Computed values

trigonal HfTe2 (P-3m1) by MACE-MPA-0 (machine-learned potential) (remark: doubtful: it includes the strain energy of another functional's geometry) => E_form -0.83 eV per atom
monoclinic Pt2SeTe3 (Cm) by PBEsol (remark: doubtful) => E_form -0.41 eV per atom